Simulation summary

Compound & Space group & System & Theory & Remark & Electron effective mass [m_e] \\
\hline
Ga2AlN3 & Cmc21 & -2.4% biaxial strain in the (001) plane & GLLB-SC & - & 0.26 \\
YSc4InN6 & C2/m & +0.8% biaxial strain in the (001) plane & r²SCAN & doubtful & 0.41 \\